## Na2TiF6 (P-62m)
BLYP results
remark: doubtful
harmonic mean of the directional hole effective masses: 6.006 m0